DFT results

| Formula | Space group | Functional | Result | experiment |
|---|---|---|---|---|
| MnCrB2O5 | P-1, no. 2 | r2SCAN+U+rVV10 | largest atom-resolved magnetic moment 4.13 μB; saturation magnetic polarisation Js 0.00 T; min(E_non-FM) − EFM -24 meV per magnetic atom | - |
| CsAgBTe2 | C222, no. 21 | r2SCAN+rVV10 | magnetization M 0.00 μ_B/atom | - |
| PbZnOF2 | Cmcm, no. 63 | r2SCAN+rVV10 | magnetization M 0.00 μ_B/atom | - |
| LuMoI2Cl4 | Pmma, no. 51 | r2SCAN+U | magnetization M 0.00 μ_B/atom | - |
| LiZnAl4Sb5 | I-4, no. 82 | HSE06 | calculated smallest direct gap 2.01 eV | - |
| Sr2TaVO6 | C2, no. 5 | r2SCAN+U | magnetization M 0.00 μ_B/atom | - |
| RbFeSe2 | I-4m2, no. 119 | r2SCAN+rVV10 | largest atom-resolved magnetic moment 3.47 μB; saturation magnetic polarisation Js 0.00 T; min(E_non-FM) − EFM -425 meV per magnetic atom | RbFeSe2 (C2/c): ordered moment = 2.66 μB (for Fe, moment perpendicular to chain) |
| MgPd3S6 | C2/m, no. 12 | rev-vdW-DF2 | atomic volume 18.3 Å³ per atom | - |